Calculated properties

At the optPBE-vdW level, Al2AsSb (space group #12) shows a DOS within ~0.4 eV of EF of 0.375 states/eV per atom.
At the r2SCAN+SOC level, a neutral W monovacancy (6-fold site) in V-W compound V8W5 (space group #166) (52-atom supercell) shows a DOS within ~0.4 eV of EF of 0.882 states/eV per atom.
According to DFT (PBEsol), the Y-Pd-Pt-Ag compound Y6PdPtAg4 (space group #139) has a DOS within ~0.4 eV of EF of 0.741 states/eV per atom and an excess enthalpy over a mechanical mixture of P4/mmm Y3PtAg2 and P4/mmm Y3PdAg2 of -2.895 meV atom⁻¹.
According to HSE12s, Sr2Cu2SiGe3 (space group #6) has a DOS within ~0.4 eV of EF of 0.265 states/eV per atom.